DFT results

## FeCo₁₄Ge (space group P4/mmm, #123), neutral interstitial O, 32-atom cell
DFT (PBEsol) results
maximum host-atom displacement: 0.316 Å

## USbBi (space group P4/nmm)
rVV10 results
density of states N(E) averaged over approximately E_F ± 0.4 eV: 1.875 states/eV per atom
maximum local spin moment: 1.991 μ_B

## Y₄CuSeS₂ (space group P2/m, #10), P substituting for Se, 1 in 4
DFT (PBEsol) results
energy of substitution: 0.35 eV

## TaAuAl (space group P4/nmm)
DFT (PBEsol) results
V/N: 16.8 Å^3/atom

## Mg₆AgAl (space group I4/mmm, #139), (1 0 0) surface, 11.2 Å film
SG4 results
work function φ: 3.69 eV

## Ga₁₄PbAl₁₀N₂₅ (space group P1, #1)
DFT (PBEsol) results
maximum local spin moment: 0.156 μ_B

## PtCu₃ (space group Pm-3m, #221), Cd substituting for Cu, 1 in 24
r2SCAN+rVV10 results
density of states N(E) averaged over approximately E_F ± 0.4 eV: 0.396 states/eV per atom

## SrMg₂Zn₂In₂ (space group R-3m, #166), (11-20) surface, 11.5 Å film
r2SCAN+D3(BJ)+SOC results
remark: doubtful: it includes the strain energy of another functional's geometry
surface energy: 0.94 J m-2

## WPd₈ (space group I4/mmm, #139)
r2SCAN meta-GGA results
computed VBM–CBM gap: 0.00 eV

## ordered Mg₀.₄Cd₀.₆S₀.₆Se₀.₄ (space group Imm2, #44)
r2SCAN meta-GGA results
computed smallest direct gap: 1.886 eV

## Ga₂Al₆P₆BiSb (space group Cm, #8)
r2SCAN meta-GGA results
mass per unit volume: 3.739 g/cm^3
mean distance to the closest neighbouring atom: 2.408 Å
lattice constant a: 27.30 Å
b-axis lattice constant: 3.984 Å
lattice parameter c: 6.902 Å
lattice angle β of the conventional cell: 104.6 °

## Cd2GeSe4 (space group I-42m), (101) surface, 15.7 Å film
r2SCAN meta-GGA results
VBM depth below vacuum: 6.10 eV

## MnGeO3 (space group C2/c), (001) surface, 5.2 Å film
HSE06 hybrid DFT results
remark: not the ground state
electron affinity: 3.24 eV

## 1T-titanium disulphide (space group P-3m1, #164)
rVV10 results
density of states N(E) averaged over approximately E_F ± 0.4 eV: 0.246 states/eV per atom

## Nb5Al3, (101) film, about 11 Å thick, with Ta for the outermost Nb
DFT-LDA results
work function φ: 4.29 eV

## La₃Pd₈Cu (space group Cm, #8), neutral vacant La site (next to 4 La and 12 Pd), 36-atom cell, from the pure elements
DFT (PBEsol) results
ΔE_f: 2.77 eV

## Y₂CF₂, (11-20)-oriented film, about 7 Å thick (on the ordered crystal's own axes), with Sc for the outermost Y
optB88-vdW results
electron affinity: 2.46 eV

## ScAgF4 (space group P21/c), (010) surface, 10.3 Å film
HSE06 hybrid DFT results
electron affinity: 3.51 eV

## SrAl₂Ge₂O₈ (space group P-3, #147)
rigid-ion Morse (force field) results
V/N: 14.4 Å^3/atom

## Sc₅S₆ (space group C2/m, #12), (0 1 0) surface, 10.9 Å film
HSE06 hybrid DFT results
work function φ: 3.20 eV

## cinnabar-type mercury(II) selenide, Mn substituting for Hg, 1 in 12
r2SCAN meta-GGA results
net magnetic moment of the simulation cell (spin only): 5 μ_B
maximum local spin moment: 4.441 μ_B

## Cs₂SrMgBi₂ (space group P-4m2, #115), Ag substituting for Mg, 1 in 4
DFT (PBEsol) results
remark: doubtful: the moment doesn't fit the electron count, so bands are partly filled on this k-mesh
net magnetic moment of the simulation cell (spin only): 0.724 μ_B
maximum local spin moment: 0.075 μ_B

## ordered GaP₀.₈Sb₀.₂ (space group Cm, #8)
HSE06 hybrid DFT results
computed widest band gap in the vicinity of the Fermi level: 0.629 eV
computed HOMO-LUMO gap: 0.629 eV

## Cs₄KCuO₂Se (space group P4/mmm, #123), neutral Cu antisite on the Se site, 36-atom cell, from the pure elements
r2SCAN meta-GGA results
ΔE_f: 5.21 eV

## La₂WMoC₃ (space group Cm, #8), (0 1 0) surface, 6.8 Å film
PET-OMAD-S (machine-learned potential) results
surface energy: 1.75 J m-2

## MgWPd6 (space group P4/mmm), neutral Mg vacancy, 32-atom cell
r2SCAN-L results
density of states N(E) averaged over approximately E_F ± 0.4 eV: 0.496 states/eV per atom

## CaRuSn (space group P4/nmm, #129), (1 0 0) surface, 13.5 Å film
HSE06 hybrid DFT results
computed VBM–CBM gap: 0.00 eV

## Sc₄TiIn₅ (space group P4/mmm, #123), (1 1 0) surface, 6.6 Å film
r2SCAN meta-GGA results
density of states N(E) averaged over approximately E_F ± 0.2 eV: 0.830 states/eV per atom
spin polarization near E_F: -15.79 %
maximum local spin moment: 1.411 μ_B

## SnCdSSe (space group Pmmn, #59)
r2SCAN meta-GGA results
lattice constant a: 4.072 Å
b-axis lattice constant: 5.786 Å
lattice parameter c: 8.113 Å
mass per unit volume: 5.945 g/cm^3
mean distance to the closest neighbouring atom: 2.801 Å
average distance between Se and its 6 nearest neighbours: 2.900 Å

## ordered Sc₀.₅Al₀.₅N (space group Pmc2₁, #26), Hg substituting for Al, 1 in 8
DD-RSH-CAM results
computed widest band gap in the vicinity of the Fermi level: 1.955 eV
computed HOMO-LUMO gap: 0.693 eV
net magnetic moment of the simulation cell (spin only): 1 μ_B
maximum local spin moment: 0.325 μ_B

## MgAuP (space group P3m1), (11-20) surface, 10.3 Å film
HISS+SOC results
computed VBM–CBM gap: 0.54 eV

## CdSn4Se5 (space group I4/m)
HSE06 hybrid DFT results
remark: doubtful: the cell's symmetry or starting geometry may have kept it from a lower structure
effective mass of electrons: 0.20 m_e